Computed values

With HSE06 hybrid DFT, we obtain for a monovacancy paired with an interstitial hydrogen atom in diamond cubic silicon (charge -1, spin 1, about C3v symmetry, nucleus: Si with 4 Si at 2.36 to 2.37 Å, 3.98 Å from the atom with the most spin, mean of 6 alike) (remark: the ground state is unsure) a Voronoi spin population of the atom of 0.032 electrons, a PAW-sphere s spin population of the atom of 0.003 electrons, a p-projected spin magnetization within the atom's PAW sphere of 0.011 electrons and a d-projected spin magnetization within the atom's PAW sphere of 0.001 electrons.